formula & symmetry & functional & K0 [GPa] \\
\hline
InGa4As5 & R3m & GFN1-xTB (tight binding) & 58 \\